Computed values

V_O with added H near the a-Al₂O₃/a-SiO₂ interface, in the amorphous Al₂O₃, 1.2 Å away from interface 2 by r2SCAN (remark: one site in one model; a metastable level in HSE06; the same calculation in HSE06 missed its lab check) => Fermi level above the amorphous Al₂O₃ VBM at which charge states +1 and 0 have equal formation energy 4.18 eV, Fermi level above the amorphous Al₂O₃ VBM at which charge states 0 and -1 have equal formation energy 2.52 eV